compound & space group & case & functional & mean transverse strain [%] \\
\hline
Zn2STe & P3m1 & -1.5% uniaxial strain along [1-100] & GGA-PBEsol & 0.435 \\
Cd6SeSTe4 & P3 & +1.2% uniaxial strain along [1-100] & r²SCAN & -0.419 \\